Computed values

Cu3Ge in Pm-3m, (111) surface, 14.8 Å film
functional: HSE06
WF: 4.74 eV
expt.: Cu3Ge (Pmmn): work function 4.47 eV (epitaxial film on sapphire, average value, Kelvin probe force microscopy)

Al2Ga2NP3 in Cm, no. 8
functional: HSE06
atomic volume: 17.5 Å^3/atom

AgBGeO4 in I-4, (100) surface, 12.1 Å film
functional: r2SCAN
valence band maximum below the vacuum level: 5.42 eV

AlInCu in Ima2, no. 46, Al-site Zn (ZnAl), 12.5% Zn substitution
functional: LDA
near-Fermi-level density of states (DOS, window half-width ≈ 0.4 eV): 0.356 states/eV per atom

MnCu2GeS4 in Pmn21, no. 31, neutral H in an interstitial position (H_i), supercell size: 32 atoms, reference: pure elements
functional: SevenNet-l3i5 (machine-learned potential)
formation enthalpy: 1.01 eV

PbThBr6 in P-31c, no. 163
functional: r2SCAN
ΔEf: -1.76 eV atom⁻¹

tetragonal HfSrO3, Hf-site Mn (MnHf), 1/6 substitution
functional: r²SCAN+rVV10
remark: doubtful: it includes the strain energy of another functional's geometry
substitution energy: 5.18 eV

AuPd2Pt in R-3m, no. 166, (11-20) face, film thickness 11.1 Å
functional: MS-PBEl
WF: 4.81 eV

Al3PtCo2Zr3 in P-62m, no. 189
functional: PBEsol
lowest zone-centre optic mode frequency (negative when imaginary): 113.3 1/cm

AlF3 in Pm-3m, neutral He interstitial, 64-atom cell, Al-rich
functional: HSE06
remark: doubtful: it includes the strain energy of another functional's geometry
formation enthalpy: 0.23 eV

NiCoCaGe2 in I-4m2, no. 119, (100) face, film thickness 5.9 Å
functional: HSE06
net magnetization: 0.27 Bohr magnetons per atom

Y3IrPd2Al3 in P31m, neutral Y-on-Al antisite, 27-atom cell
functional: rev-vdW-DF2
near-Fermi-level density of states (DOS, window half-width ≈ 0.4 eV): 0.693 states/eV per atom

MgAl2Te4 in Ama2
functional: HSE06
mh* (harmonic average over directions): 0.608 m_e

Ag3PO3 in R3c, no. 161
functional: AM05
remark: doubtful: it includes the strain energy of another functional's geometry
ΔEf: -0.77 eV atom⁻¹

Ti2Zr2GeSi in P4mm, no. 99, neutral antisite Si on the Ge sublattice (SiGe), supercell size: 24 atoms, reference: pure elements
functional: HSE06
remark: doubtful: it includes the strain energy of another functional's geometry
formation enthalpy: -0.04 eV

AgMg3Ba4 in P4/mmm, no. 123, (110) face, film thickness 14.8 Å
functional: HISS
computed Eg: 0.00 eV

Cs4H2FBr in Pmmm
functional: HSEsol
conduction-band effective mass: 0.66 m_e

AlMn in P4/mmm, no. 123, Al-site Pt (PtAl), 1/16 substitution
functional: PBEsol
unit-cell edge length a: 2.707 Å
unit-cell edge length c: 3.511 Å
average bond length at the dopant site (12 nearest neighbors): 2.640 Å
per-atom volume change ΔV/V0: 0.984 %

Pt2Se3Te, isolated sheet
functional: rVV10
electron affinity (EA): 5.04 eV

fcc Fe in Fm-3m, Cd substituting for Fe, 1 in 27
functional: r2SCAN
near-Fermi-level density of states (DOS, window half-width ≈ 0.4 eV): 0.846 states/eV per atom
spin polarisation in the vicinity of the Fermi level: -69.87 %
net magnetic moment of the simulation cell (spin only): 73.61 μB
maximum spin magnetic moment on a single atom: 2.957 μB

ZnAu4 in R-3m, no. 166
functional: r²SCAN+SOC
remark: doubtful: it includes the strain energy of another functional's geometry
ΔEf: -0.07 eV atom⁻¹

PdRhBa6 in C2/m, no. 12, neutral vacant Ba site (VBa) (site 1 of 2), simulation box of 32 atoms
functional: PBEsol
near-Fermi-level density of states (DOS, window half-width ≈ 0.4 eV): 0.791 states/eV per atom

CuBa2F6 in Cmce, no. 64, neutral vacant Cu site (VCu), simulation box of 36 atoms
functional: r²SCAN+rVV10
remark: doubtful: the moment doesn't fit the electron count, so bands are partly filled on this k-mesh
net magnetic moment of the simulation cell (spin only): 3.283 μB
maximum spin magnetic moment on a single atom: 1.078 μB

CsCl-type CdLu in Pm-3m, no. 221, (110) face, film thickness 15.3 Å
functional: r2SCAN
WF: 3.89 eV

HfSc3C2Sb2 in P3m1, no. 156, (11-20) face, film thickness 8.4 Å
functional: HSE06
remark: doubtful: it includes the strain energy of another functional's geometry
surface energy σ: 1.53 J m⁻²

AlInZr2 in I-4m2, no. 119, (100) face, film thickness 10.4 Å
functional: r2SCAN
surface energy σ: 1.69 J m⁻²

AuAgK2S2 in C2/m, no. 12
functional: TASK
mh* (harmonic average over directions): 1.191 m_e

YZnPS, sheet
functional: PBEsol
computed width of the largest electronic gap close to EF: 1.071 eV
computed ε(lowest unoccupied) − ε(highest occupied): 1.071 eV

Zr2ZnN in P63/mmc, B substituting for N, 12.5% B
functional: optPBE-vdW
near-Fermi-level density of states (DOS, window half-width ≈ 0.4 eV): 0.620 states/eV per atom

Ge5C in P-3m1, no. 164, neutral vacant C site (VC), supercell of 36 atoms, under germanium-rich conditions
functional: r2SCAN
remark: doubtful
formation enthalpy: 0.73 eV

K2CsBr3 in Immm, no. 71, (010) face, film thickness 6.9 Å
functional: r2SCAN
valence band maximum below the vacuum level: 6.03 eV

SrCuMnGe2 in I-4m2, (100) surface, 4.2 Å film
functional: HISS
remark: doubtful: it includes the strain energy of another functional's geometry
surface energy σ: 0.97 J m⁻²